Simulation summary

Nb3Si in I-4, Cd interstitial (Cd(i)) | r2SCAN meta-GGA | volume that one added Cd atom takes up: 24.5 Å³ | change of the cell's net moment with one Cd atom added: 0.00 μB
C3Sc4 in I-43d, Cd interstitial (Cd(i)) | r2SCAN meta-GGA | volume that one added Cd atom takes up: 36.4 Å³ | change of the cell's net moment with one Cd atom added: 0.00 μB